{"compound": "α-cristobalite SiO2(101) with 4.9 single silanols per nm²", "system": "reaction O-Si(SiCl3)Cl2* + H → O-Si(SiCl3)Cl* + HCl (ligand's removal by a hydrogen atom; following O-H* + Si2Cl6 → O-Si(SiCl3)Cl2* + HCl; the grafted Si is bonded to one O of the surface; SiCl3 = trichlorosilyl), 1.63 nm² cell", "method": "ωB97M-V//r2SCAN+rVV10 with a CCSD(T) cluster correction", "remark": "not checked against measurements", "activation energy with respect to the adsorbed reactant [eV]": 0.84, "apparent barrier referenced to separated reactants [eV]": 0.85, "Eb,rev referenced to the adsorbed products [eV]": 0.89, "ΔE‡_overall, largest rise from any state to a subsequent one, desorption step included [eV]": 0.85}
{"compound": "(0001) facet of LaF3", "system": "ligand transfer F* + Hhfac → hfac* + HF, which hands hfac to a top La atom (originally bonded to 9 F), 1.33 nm² cell", "method": "ωB97M-V//r2SCAN+rVV10", "remark": "not checked against measurements; includes a rearrangement after desorption", "energy to desorb the gaseous product [eV]": 0.00}
{"compound": "O-deficient orthorhombic Pca2_1 Hf0.5Zr0.5O2 with uncompensated vacancies on 3.12% of the O sites", "system": "stress-free, one quasi-random Hf16Zr16O62 cell", "method": "HSE06 on r2SCAN+rVV10 geometries", "remark": "not checked against measurements", "calculated E_gap (counting any defect levels) [eV]": 2.36}
{"compound": "Cu_3 on clean TiN(100)", "system": "lowest flat-lying form", "method": "r2SCAN+rVV10", "minimum Cu-Cu interatomic distance in the cluster [Å]": 2.35, "nearest-neighbor distance to a surface N atom [Å]": 1.99, "net atomic charge summed over the cluster, Bader method [e]": -0.33, "cluster-projected net spin moment, Hirshfeld scheme [μB]": 0.0, "cluster/support interaction energy with the isolated cluster kept at its adsorbed geometry (positive for attraction) [eV]": 4.56}
{"compound": "InGaZnO4 in a low-density amorphous state at 5.24 g/cm³", "system": "Zn atom (bonded to 4 O; 3.34 Å from the defect) at an O vacancy (charge 0; the missing O was bonded to 2 In and 2 Zn; nearest metals In at 1.5 Å, Zn at 2.3 Å, In at 2.3 Å, Zn at 3.3 Å and Ga at 3.4 Å)", "method": "r2SCAN", "remark": "such values missed their lab check; a learned potential made the glass; the sign means little, as η is near 1", "⁶⁷Zn C_Q [MHz]": -28.9, "asymmetry ηQ of the quadrupole coupling tensor": 0.94}
{"compound": "gas-phase MnI(CO)3 fragmentation yielding MnI(CO)2 and CO", "method": "ωB97M-V//ωB97X-D3(BJ)", "remark": "not checked against measurements; a ground state's spin is unsure", "bond dissociation energy D_0 [eV]": 0.51}
{"compound": "(111) surface of silicon with every outermost atom terminated by a single hydrogen atom", "system": "etch step (*Si)3Si(NH2) + HCl(g) → (*Si)2SiCl(NH2) + *SiH (HCl breaking the Si-Si back bond), 1.15 nm² cell", "method": "HSE06-D3(BJ)//r2SCAN+rVV10", "remark": "its k-points omit Γ, so the gap may be too wide", "calculated electronic gap of the starting thin slab model, counting surface states [eV]": 1.85, "vacuum-aligned HOMO level of the starting slab [eV]": -5.05, "lowest unoccupied orbital energy of the initial slab on the absolute vacuum scale [eV]": -3.20, "calculated thin-slab band gap including surface states at the transition state [eV]": 1.88, "calculated E_gap (thin slab, incl. surface states, products adsorbed) [eV]": 1.90}
{"compound": "loss of a C atom from CH2C* to the Co(0001) surface, leaving CH2* + C*", "method": "optB88-vdW//rev-vdW-DF2", "remark": "the same calculation in rev-vdW-DF2 missed its lab check", "Ea from the adsorbed reactant [eV]": 1.53}
{"compound": "the gas-phase dissociative ionization e⁻ + InMe3(OMe2) → InMe2(OMe2)⁺ + CH3 + 2 e⁻", "method": "r2SCAN-D4//ωB97X-D3(BJ)", "remark": "not checked against measurements", "thermochemical threshold Eth(0 K) [eV]": 7.63}
{"compound": "a-In–Ga–Zn–O with cation ratio In:Ga:Zn = 3:2:1", "system": "In atom (neighbours O at 2.08, 2.16, 2.20, 2.25, 2.26 and 2.30 Å; nearest metal In at 3.09 Å; 4.39 Å from the defect) at an O vacancy holding two H (charge +1; as H2; the missing O was bonded to 2 In, 1 Ga and 1 Zn; nearest metals Ga at 2.0 Å, Zn at 2.6 Å, In at 2.8 Å, In at 3.1 Å and In at 3.6 Å)", "method": "LAK on r2SCAN geometries", "remark": "not checked against measurements; a learned potential made the glass; it may ionize in a larger cell; the isotropic part lacks core polarization; this form is never the stable one in HSE06", "isotropic hyperfine interaction with the indium-115 nucleus [MHz]": 43.8, "principal hyperfine parameter Aii of ¹¹⁵In (smallest in magnitude) [MHz]": 42.4, "principal hyperfine parameter Aii of ¹¹⁵In (second largest in magnitude) [MHz]": 42.8, "¹¹⁵In hyperfine coupling tensor principal component (largest in magnitude) [MHz]": 46.1}
{"compound": "a Si vacancy near the interface of HfO2 on Si(001)", "system": "3.1 Å into the Si from interface 1, the upper (001) face of Si against HfO2, at a site bonded to 4 Si, Fermi level at the VBM of Si, against Si", "method": "HSE06", "remark": "one site in one model; includes a wider rearrangement of the stack; the carrier is trapped on other atoms nearby; not checked against measurements", "formation energy (q = +1) [eV]": 2.60}
{"compound": "Si–O scission by 2 HF(aq) in the Si(OSiH3)3-OH cluster representing SiO2", "system": "3 further explicit waters, etchant at 1 mol/L, its parts already together, an alternative to the lowest path found, associative path", "method": "ωB97M-V/SMD//B3LYP-D4", "remark": "this method missed its lab check", "activation free energy at 25 °C (largest rise from the reactants or any earlier minimum) [kJ/mol]": 65.3}